First-principles data

When tetragonal PtS [P4$_{2}$/mmc, no. 131] (+0.75% shear deformation between [110] and [001]) is calculated with r²SCAN, the avg. NN distance r$_{NN}$ is 2.321 angstrom, the shortest Pt–neighbor distance in the first coordination shell is 2.321 angstrom and the longest Pt bond length in the first coordination shell is 2.323 angstrom. When tetragonal Ti$_{2}$Pt$_{2}$SnSi [P-4m2, no. 115] (in the Ti$_{2}$Pt$_{2}$GeSi lattice) is calculated with r²SCAN, the avg. NN distance r$_{NN}$ is 2.539 angstrom and the mean bond length between the Sn site and its 4 nearest neighbours is 2.624 angstrom. We ran GGA-PBEsol on LaAgTe2 [P-421m] (on the lattice of TbAgTe2) and found that its avg. NN distance r$_{NN}$ is 2.938 angstrom and its mean bond length between the La site and its 6 nearest neighbours is 3.073 angstrom. We ran r²SCAN on NaAlSe2S [Cm] (on the lattice of NaTlSe2S) and found that its avg. NN distance r$_{NN}$ is 2.339 angstrom and its mean bond length between the Al site and its 8 nearest neighbours is 3.322 angstrom. When rhombohedral NaRhSe$_{2}$ [R3m, no. 160] (in the AgRhSe$_{2}$ lattice) is calculated with HSE, the avg. NN distance r$_{NN}$ is 2.521 angstrom and the mean bond length between the Na site and its 5 nearest neighbours is 2.817 angstrom. When TiNbP2 [P-3m1] (on the lattice of TiWP2) is calculated with r²SCAN, the avg. NN distance r$_{NN}$ is 2.462 angstrom and the mean bond length between the Nb site and its 6 nearest neighbours is 2.503 angstrom. When rhombohedral Pb$_{4}$S$_{6}$SeTe [R3m, no. 160] (in the Sn$_{4}$S$_{6}$SeTe lattice) is calculated with r²SCAN, the avg. NN distance r$_{NN}$ is 2.577 angstrom and the mean bond length between the Pb site and its 6 nearest neighbours is 2.870 angstrom. When hexagonal Sn$_{2}$Te [P6$_{3}$/mmc, no. 194] (in the Pt$_{2}$Te lattice) is calculated with r²SCAN, the avg. NN distance r$_{NN}$ is 2.640 angstrom and the mean bond length between the Sn site and its 7 nearest neighbours is 2.743 angstrom. We ran GGA-PBEsol on tetragonal ordered Na$_{0.5}$Li$_{1.5}$Se [P-4m2, no. 115] (in the NaLi$_{3}$Te$_{2}$ lattice) and found that its avg. NN distance r$_{NN}$ is 2.873 angstrom and its mean bond length between the Se site and its 8 nearest neighbours is 2.895 angstrom. We ran r²SCAN on cubic HfAuAl [F-43m, no. 216] (+1% biaxial strain in (001), no Poisson relaxation) and found that its avg. NN distance r$_{NN}$ is 2.719 angstrom, its shortest Al–neighbor distance in the first coordination shell is 2.719 angstrom and its longest Al bond length in the first coordination shell is 2.719 angstrom. When trigonal BaMoBiO$_{6}$ [P312, no. 149] (in the BaMoSbO$_{6}$ lattice) is calculated with r²SCAN, the avg. NN distance r$_{NN}$ is 2.028 angstrom and the mean bond length between the Bi site and its 6 nearest neighbours is 2.133 angstrom. We ran r²SCAN on trigonal Rh$_{3}$Ag$_{2}$Sb [P-3m1, no. 164] (+2.4% biaxial strain in (0001), no Poisson relaxation) and found that its avg. NN distance r$_{NN}$ is 2.733 angstrom, its shortest Ag–neighbor distance in the first coordination shell is 2.730 angstrom and its longest Ag bond length in the first coordination shell is 3.312 angstrom. We ran r²SCAN on MnP-type PdSi [Pnma] (-3% biaxial strain in the (001) plane, other dimensions held) and found that its avg. NN distance r$_{NN}$ is 2.403 angstrom, its shortest Si–neighbor distance in the first coordination shell is 2.403 angstrom and its longest Si bond length in the first coordination shell is 2.641 angstrom. When tetragonal ordered Sn$_{0.5}$Ge$_{0.5}$O$_{2}$ [I-4m2, no. 119] (+2% biaxial strain in (001), no Poisson relaxation) is calculated with r²SCAN, the avg. NN distance r$_{NN}$ is 1.940 angstrom, the shortest O–neighbor distance in the first coordination shell is 1.864 angstrom and the longest O bond length in the first coordination shell is 2.081 angstrom. We ran GGA-PBEsol on hexagonal Cr$_{3}$N [P-6m2, no. 187] (in the Co$_{3}$N lattice) and found that its avg. NN distance r$_{NN}$ is 2.069 angstrom and its average Cr-site bond length (first coordination sphere) is 2.321 angstrom. When trigonal Eu$_{2}$O$_{2}$Se [P-3m1, no. 164] (uniaxial ε_[11-20] = -3%, ε$_{⊥}$ = 0) is calculated with GGA-PBEsol, the avg. NN distance r$_{NN}$ is 2.407 angstrom, the shortest Eu–neighbor distance in the first coordination shell is 2.266 angstrom and the longest Eu bond length in the first coordination shell is 2.332 angstrom.